Calculated properties

[r2SCAN meta-GGA] orthorhombic TaW2B(023) surface (#63): work function Φ = 4.77 eV
[r2SCAN+rVV10] B8 BeTe(11-20) surface: work function Φ = 5.73 eV
[r2SCAN meta-GGA] orthorhombic CoGe2(210) surface (#64), NSP calculation: work function Φ = 4.75 eV
[r2SCAN meta-GGA] tetragonal CaLaPt(210) surface (#123): work function Φ = 2.77 eV
[r2SCAN meta-GGA] ScMoN2 (P63/mmc), (10-12) surface: work function Φ = 3.54 eV
[r2SCAN meta-GGA] orthorhombic Pt5HgZn4(010) surface (#63): work function Φ = 4.60 eV
[r2SCAN meta-GGA] tetragonal Mg2Au(100) surface (#129): work function Φ = 3.59 eV
[r2SCAN+rVV10] Sn2SbAs3 (P-3m1), (01-12) surface: work function Φ = 4.27 eV